## Cu (111), bare, reaction Hf(NMe2)4 → C8H23HfN4* + H* (by C-H scission; Hf(NMe2)4 = tetrakis(dimethylamido)hafnium) at a full inhibitor layer of hexafluoroacetylacetone (enol) (bound by Hhfac → C5HO2F6* + ½ H2; 2.7 per nm²), less one molecule per cell,, in-plane cell area 1.48 nm²
rev-vdW-DF2//r2SCAN+rVV10 results
remark: not checked against measurements; a product has no bond to the surface, and might desorb; the inhibitors move aside, over an unknown barrier
reaction energy (from the separated reactants to the adsorbed products): -0.78 eV

## NH₂* + O* → NH* + OH* on the Si-terminated (101̄1) surface of hexagonal MoSi₂
optB88-vdW//rev-vdW-DF2 results
remark: not checked against measurements
reaction energy (each species adsorbed separately): 0.42 eV

## AlH₂* dissociation to AlH* + H* on the CoAl(110) surface exposing both Al and Co
rev-vdW-DF2 results
remark: this method puts whole depositions too far uphill
reaction energy (each species adsorbed separately): -0.11 eV

## dissociation of adsorbed Al(C₂H₅)I into adsorbed AlI and C₂H₅ on the Al-terminated Al₃Ti(110) surface
r2SCAN+rVV10//rev-vdW-DF2 results
remark: this method puts whole depositions too far uphill
reaction energy (each species adsorbed separately): 0.52 eV

## the reaction CH3CH2C(O)CCCHCHC* → CH3CH2C(C)O* + CCHCHC* on Mo(321)
r2SCAN+rVV10//rev-vdW-DF2 results
remark: not checked against measurements
reaction energy (each species adsorbed separately): -0.55 eV

## β-Si₃N₄(0001) slab capped with 6.0 NH₂/nm² and 6.0 NH/nm², etch step (*N)2SiF2 + HF(g) + iPrOH(g) → (*N)SiF3 + *NH + CH3(CH(CH3)(OH))(g) (HF breaking the Si-N back bond, with iPrOH as the proton's relay; once the site has reacted with 1 HF; the site also has a dative bond to *NH2), A_cell = 1.50 nm²
r2SCAN+rVV10 results
remark: not checked against measurements; other bonds change too
reaction energy (from the separated reactants to the separated products, at the best site found): -1.47 eV

## NiSi(111) surface reaction SiClN(C(CH₃)(NCH(CH₃)₂))(CH(CH₃)₂) → iPr-amd + SiCl (Ni/Si termination, all species adsorbed), iPr-amd: N,N'-diisopropylacetamidinate
rev-vdW-DF2 results
remark: not checked against measurements; the surface itself rearranges
reaction energy (each species adsorbed separately): -0.72 eV

## HfSiO₄ with an amorphous structure, reaction Hf-O + NH3 → Hf-NH2 + H-O of one molecule with one Hf-O bond, for one representative 2.16 Å Hf–O bond, attacked Hf coordinated by 7 O, leaving O by 3 Hf, at 90° and 147° to the breaking bond
PBE0-D3(BJ) on r2SCAN+rVV10 geometries results
remark: the same calculation in r2SCAN+rVV10 missed its lab check on reaction energies; a learned potential made the glass; other bonds change too; the search is unsure in glasses with a metal; the attacked bond doesn't fully break
reaction energy (from the free gas and the empty glass, negative if favourable): 0.43 eV

## amorphous Al₂O₃ with 7.2 OH/nm², reaction CH3S* + H* → MeSH at a full inhibitor layer of methanethiol (bound by MeSH + OH* → CH3S* + H2O; 4.5 per nm²), in-plane cell area 1.11 nm²
r2SCAN+rVV10 results
remark: this method missed its lab check on layers' densities and losses; one patch of a glass that a learned potential made; the slab has a lower form
reaction energy (to the adsorbed products): 0.78 eV
reaction energy (to the separated products): 1.87 eV
desorption energy of the gaseous product: 1.09 eV

## clean silicon (001) 2×1 surface under an equibiaxial in-plane strain of −3.0%, reaction Ga (second layer) + Si (top layer) → Ga (top layer) + Si (second layer) (direct exchange between the top two layers; the two bonded atoms swap places directly, with no adatom or vacancy to help), in-plane supercell area 2.22 nm²
r2SCAN+rVV10 results
remark: not checked against measurements
reaction energy: -0.56 eV
reaction energy (to the product, at the best site found): -0.68 eV

## Si₀.₅Ge₀.₅(100)-(2×1) with the dangling bond of each dimer atom saturated by one Cl, reaction Cl* + SiHCl3 → H* + SiCl4, in-plane cell area 1.22 nm²
rev-vdW-DF2//r2SCAN+rVV10 results
remark: not checked against measurements; one random arrangement of the alloy
reaction energy (from the separated reactants to the adsorbed products): -0.45 eV
reaction energy (from the separated reactants to the separated products): -0.14 eV
desorption energy of the gaseous product: 0.31 eV

## the reaction Pt(MeCp)* → Pt* + (MeCp)* on Si-terminated PtSi(011) (axes b < a < c)
RPBE//rev-vdW-DF2 results
remark: this method puts whole depositions too far uphill
reaction energy (each species adsorbed separately): 0.35 eV

## amorphous InGaZnO₄ with 6.9 OH/nm², reaction O-H* + O-SiH(NMe2)2* → (O)2SiH(NMe2)* + HNMe2 (later ligand exchange; following O-H* + SiH(NMe2)3 → O-SiH(NMe2)2* + HNMe2; the grafted Si is bonded to one O of the surface), in-plane supercell area 1.16 nm²
rev-vdW-DF2//r2SCAN+rVV10 results
remark: not checked against measurements; one patch of a glass that a learned potential made
reaction energy (to the separated products, at the best site found): 0.21 eV

## Ru (0001), bare, reaction AlMe2(OiPr) → AlMe(OiPr)* + Me* (AlMe2(OiPr) = isopropoxodimethylaluminium) at a full inhibitor layer of butanethiol (bound by BuSH → C4H9S* + ½ H2; 5.7 per nm²), less one molecule per cell,, in-plane cell area 1.57 nm²
rev-vdW-DF2//r2SCAN+rVV10 results
remark: not checked against measurements
reaction energy (from the separated reactants to the adsorbed products): -1.07 eV

## CH₂CH(ads) → CH₂C(ads) + H(ads) on Si-terminated NbSi₂(101̄2)
optB88-vdW//rev-vdW-DF2 results
remark: not checked against measurements
reaction energy (each species adsorbed separately): -0.12 eV

## (111) surface of germanium with every outermost atom terminated by a single chlorine atom, etch step (*Ge)3GeCl + NH3(g) → (*Ge)3Ge(NH2) + HCl(g) (NH3 replacing Cl), A_cell = 1.25 nm²
rev-vdW-DF2//r2SCAN+rVV10 results
remark: not checked against measurements; other bonds change too
reaction energy (from the separated reactants to the separated products): 0.59 eV
reaction energy (from the separated reactants to the adsorbed products, before desorption): 0.32 eV
desorption energy of the gaseous product: 0.27 eV

## the reaction CNH* → NH* + C* on N/Ti-terminated TiN(100)
rev-vdW-DF2 results
remark: not checked against measurements
reaction energy (each species adsorbed separately): 1.05 eV

## the reaction cyclo[CCH(O)CH2CH2CCHCH2CH2]* → cyclo[CCH(O)CH2CH2CCHCH2CH]* + H* on Rh(211)
rev-vdW-DF2 results
remark: not checked against measurements
reaction energy (each species adsorbed separately): -0.53 eV

## CH₃CCHC(CH₃)O(ads) → CH₃CCHCCH₃(ads) + O(ads) on Al-terminated RuAl(100)
rev-vdW-DF2 results
remark: not checked against measurements
reaction energy (each species adsorbed separately): -0.39 eV

## α-cristobalite SiO2(101) with 4.9 single silanols per nm², reaction O-SiH(NMe2)2* → O-SiH2(NMe2)* + MeN=CH2 (β-hydride elimination; following O-H* + SiH(NMe2)3 → O-SiH(NMe2)2* + HNMe2; the grafted Si is bonded to one O of the surface), 1.63 nm² cell
r2SCAN+rVV10 results
remark: not checked against measurements
reaction energy (to the separated products): 2.32 eV
reaction energy (to the separated products, at the best site found): 2.10 eV
reaction energy (to the adsorbed products, before desorption): 1.67 eV
desorption energy of the gaseous product: 0.65 eV

## clean RuO₂(110) surface, etch step HCl(g) → Cl (on 1 Ru) + H (on 1 O) (HCl splitting its H-Cl bond, starting over Ru and O), 1.18 nm² slab cell
rev-vdW-DF2//r2SCAN+rVV10 results
remark: not checked against measurements; its electronic state is in doubt; r2SCAN+rVV10's magnetism here may be an artefact
reaction energy (from the separated reactants to the product): -2.02 eV

## a-WO₃ with 4.1 OH/nm² (W native oxide model), reaction Hacac → acac* + H* (by O-H scission; Hacac = acetylacetone (enol)), in-plane cell area 1.46 nm²
optB88-vdW//r2SCAN+rVV10 results
remark: not checked against measurements; one patch of a glass that a learned potential made
reaction energy (from the separated reactants to the adsorbed products): -1.35 eV

## amorphous HfO₂ with 6.7 OH/nm², reaction O-H* + MoO2Cl2 → O-MoO2Cl* + HCl at a full inhibitor layer of trimethoxy(propyl)silane (bound by Si(nPr)(OMe)3 + H* → SiC5H13O2* + CH4O; 2.5 per nm²), less one molecule per cell,, in-plane cell area 1.19 nm²
ωB97M-V//r2SCAN+rVV10 results
remark: not checked against measurements; one patch of a glass that a learned potential made; the separated products may be too high
reaction energy (from the separated reactants to the separated products): -0.64 eV

## the reaction H2O* + I* → HI* + OH* on W(110)
rev-vdW-DF2 results
remark: not checked against measurements
reaction energy (each species adsorbed separately): 1.08 eV

## reaction of adsorbed Al(CH₃CH(CH₂)CH₃)2 with adsorbed IrCl(CO)₃ to give adsorbed Al(CH₃CH(CH₂)CH₃)2Cl and Ir(CO)₃ on the Al/Ir-terminated (110) surface of IrAl
r2SCAN+rVV10//rev-vdW-DF2 results
remark: this method puts whole depositions too far uphill; an adsorbate has partly split
reaction energy (each species adsorbed separately): -0.69 eV

## the reaction N2H4* → NH2NH* + H* on Hf/N-terminated HfN(100)
RPBE//rev-vdW-DF2 results
remark: not checked against measurements; the program warned about an electronic state
reaction energy (each species adsorbed separately): -0.90 eV

## SiBr₂I₂(ads) → SiBrI₂(ads) + Br(ads) on Si-terminated C54-phase TiSi₂(111)
RPBE//rev-vdW-DF2 results
remark: not checked against measurements
reaction energy (each species adsorbed separately): -0.84 eV

## F-doped silicon oxide (SiOF) with 7 at.% F (amorphous Si₃₆F₈O₆₈ model), reaction Si-F + H2O → Si-OH + HF of one molecule with one Si-F bond, one site selected for low TS energy, d(Si–F) = 1.59 Å, attacked Si with 1 F and 3 O neighbors, leaving F with 1 Si
rev-vdW-DF2 on r2SCAN+rVV10 geometries results
remark: the same calculation in r2SCAN+rVV10 missed its lab check on reaction energies; the glass is a bond-switching model
reaction energy (from the free gas and the empty glass, with the by-product removed to the gas, negative if favourable): 0.26 eV

## bare tetragonal SrTiO3(001), TiO2-ended, etch step SF4(g) → F (on 1 Ti) + SF3 (on 1 O and 1 Ti) (SF4 breaking its S-F bond), 1.21 nm² cell
RPBE//r2SCAN+rVV10 results
remark: not checked against measurements
reaction energy (from the separated reactants to the product): -0.92 eV

## CCN(ads) → C2(ads) + N(ads) on Si-terminated NiSi₂(111)
rev-vdW-DF2 results
remark: not checked against measurements
reaction energy (each species adsorbed separately): 1.32 eV

## reaction TaCp(CO)4* + H* → Ta(CO)4* + CpH* on Al-terminated Al3Ta(110)
r2SCAN+rVV10//rev-vdW-DF2 results
remark: this method puts whole depositions too far uphill
reaction energy (each species adsorbed separately): -0.92 eV

## decomposition of adsorbed Ta(NH₂)Cl₃ to adsorbed Ta(NH)Cl₃ and adsorbed H on the nitrogen-terminated (101̄1) face of ε-TaN
optB88-vdW//rev-vdW-DF2 results
remark: this method puts whole depositions too far uphill
reaction energy (each species adsorbed separately): -1.11 eV